First-principles data

Within DFT (r2SCAN), AlGa3Sb4 (P-4m2) is found to have a volume per atom of 29 A^3/atom.
HfNi2Si2 (I4/mmm) (+1% uniaxial strain along [001]) was studied in PET-OMat-S (machine-learned potential), where its volume per atom equals 14 A^3/atom.